Simulation summary

When a C atom (bonded to 2 H and 2 C; one of 2 alike) of intact adsorbed BuSH on (-111)-oriented monoclinic HfO2 after surface hydroxylation (2.3 × 10¹⁴ terminal and 2.3 × 10¹⁴ bridging OH groups/cm²) (at a coverage of 0.76/nm²) is calculated with r²SCAN+rVV10, the r(C-H) is 1.10 angstrom, the bond distance R(C–C) is 1.52 angstrom and the height z (z = 0 at the top heavy atom of the adsorbate-free surface) is 1.9 angstrom.
When gaseous Ni(CO)2 is calculated with PBE0-D3(BJ), the d_Ni-C (central atom-ligand bond) is 1.748 angstrom, the IAO net atomic charge on the central nickel atom is 0.23 e and the central-atom Ni charge from Bader charge analysis is 0.35 e.